Task: estimate the DFT (r2SCAN) result for NaTcO(AsO4) (space group Pnma, orthorhombic).
Answer: shear modulus μ 63 GPa and Young modulus 161 GPa

Task: estimate the r2SCAN+rVV10 result for SiOSe (space group Cmc21, orthorhombic) (ISPIN = 1).
Answer: enthalpy of formation -1.71 eV atom⁻¹